crystal & case & method & remark & Maxwellian-averaged ionization rate coefficient at an electron temperature of 2 eV [m³/s] & Maxwellian-averaged ionization rate coefficient at an electron temperature of 3 eV [m³/s] & Maxwellian-averaged ionization rate coefficient at an electron temperature of 5 eV [m³/s] & Maxwellian-averaged ionization rate coefficient at an electron temperature of 10 eV [m³/s] \\
\hline
gaseous NiCl(NH2) & name: amidochloronickel & binary-encounter-Bethe (BEB) theory on Hartree-Fock orbitals with an ωB97M-V threshold & not checked against measurements; its ionization threshold is unsure; Hartree-Fock's electronic state may differ from DFT's & 2.1e-16 & 1.8e-15 & 1.1e-14 & 5.9e-14 \\
gaseous TaF2Cl3 & name: trichlorodifluorotantalum & binary-encounter-Bethe (BEB) theory on Hartree-Fock orbitals with an ωB97M-V threshold & not checked against measurements; Hartree-Fock's electronic state may differ from DFT's & 9e-17 & 1.2e-15 & 1.1e-14 & 7.4e-14 \\
gaseous Pd(allyl)(NH2) & name: (allyl)(amido)palladium & binary-encounter-Bethe (BEB) theory on Hartree-Fock orbitals with an ωB97M-V threshold & not checked against measurements; Hartree-Fock's electronic state may differ from DFT's & 6.5e-16 & 4.1e-15 & 2.2e-14 & 1.1e-13 \\
gaseous BH3(NMe3) & name: trihydrido(trimethylamine)boron & binary-encounter-Bethe (BEB) theory on Hartree-Fock orbitals with an ωB97M-V threshold & not checked against measurements & 2.9e-16 & 2.4e-15 & 1.6e-14 & 9e-14 \\